DFT results

Stillinger-Weber (force field) predicts that Hg3ZnSTeSe2 (Amm2, orthorhombic) (remark: without LO-TO splitting) has a highest-frequency Γ mode without LO–TO splitting of 393 cm^-1.